Calculated properties

When the pristine monoclinic HfO2(-111) slab after swapping 0.8 O atoms per nm² for 2 F atoms each (1.31 nm² cell) is calculated with r2SCAN+rVV10 (remark: from a provisional projection), the mean F-Hf ICOHP (added F bonded to 1 Hf) is -5.14 eV and the mean F-Hf bond order ICOBI (added F bonded to 1 Hf) is 0.55.